Li$_{4}$Ag$_{3}$NaS$_{4}$ [No. 215], -1% biaxial strain in the (001) plane by CHGNet 0.3.0 (machine-learned potential) -> energy relative to the unstrained cell 0.429 meV/atom, mean in-plane stress, positive in tension -0.311 GPa
wurtzite SnC [P63mc], started as wurtzite by r2SCAN -> volume 16.1 Å³ per atom
Mg$_{2}$GeSiN$_{4}$ [No. 4], +1% biaxial strain in the (010) plane by PBE0@PBE -> calculated band gap 5.38 eV
TaSnTe4, sheet by PBEsol -> work function 4.94 eV
ZnCdBeTe$_{3}$ [No. 156] by SevenNet-0+D3(BJ) (machine-learned potential) -> formation energy -0.31 eV per atom
NiHf$_{3}$Si$_{4}$ [No. 6] by PBE (remark: doubtful: it includes the strain energy of another functional's geometry) -> formation energy -0.55 eV per atom
CuAgEu$_{2}$P$_{2}$ [No. 187] by PBEsol -> volume 19.7 Å³ per atom
NiAg3 [P4/mmm] by LDA (remark: without LO-TO splitting) -> highest zone-center phonon 233 cm⁻¹
WMoSe3Te [P3m1], -2.25% uniaxial strain along [11-20], other dimensions held by PBEsol -> calculated band gap 0.73 eV
TiZrBa$_{2}$O$_{6}$ [No. 99], +1.5% biaxial strain in the (110) plane by PBE -> energy relative to the unstrained cell 4.531 meV/atom, mean in-plane stress, positive in tension 3.509 GPa
WGeSi [No. 63] by SCAN -> calculated band gap 0.00 eV
Bi$_{2}$DyO$_{4}$Br [No. 123], on the lattice of DyBi2O4Cl by PBEsol -> magnetic moment 0.63 μB per atom
CdGe$_{2}$I$_{6}$ [No. 164], +1.5% shear strain between [11-20] and [1-100] by HSE06@PBE -> calculated smallest direct gap 2.745 eV
C15 Mo$_{2}$Hf by PBEsol (remark: without LO-TO splitting) -> highest zone-center phonon 343 cm⁻¹
GaTiO$_{3}$ [No. 161] by PBEsol -> magnetic moment 0.20 μB per atom
PdMn [No. 12], at 3 GPa by PBEsol -> longest distance from Pd to its first shell of neighbours 2.876 Å, change in volume -1.909 %
Ti$_{2}$ZrHfO$_{8}$ [No. 21], +3% biaxial strain in the (001) plane by PBE -> longest distance from Ti to its first shell of neighbours 2.018 Å, strain normal to the (001) plane -3.489 %
orthorhombic calcium manganite, spins alternating (110) planes by PBE -> magnetic moment 0.00 μB per atom
wurtzite BeS [P63mc] by PBEsol -> elastic constant C33 219.9 GPa, elastic constant C44 54.25 GPa
Ga$_{4}$P$_{3}$As [No. 38], on the lattice of Ga4P3Sb by PBE -> mean distance to the nearest neighbour 2.448 Å, mean distance from the As site to its 4 nearest neighbours 2.503 Å
Ba$_{2}$Na$_{2}$H$_{3}$F$_{3}$ [No. 115], at 12 GPa by PBEsol+D3(BJ) -> volume 12.1 Å³ per atom
GeBi$_{2}$Sb$_{2}$Te$_{7}$ [No. 156], +3% biaxial strain in the (0001) plane by GW (G₀W₀@PBEsol) (remark: doubtful: the step to a band edge, which was taken from another method's bands, may not hold here) -> calculated band gap 0.27 eV
BaPbSn2O6 [P4/mmm] by PBE -> electron effective mass 0.20 electron masses
MgNi2Ga [Fm-3m] by LDA -> bulk modulus 155 GPa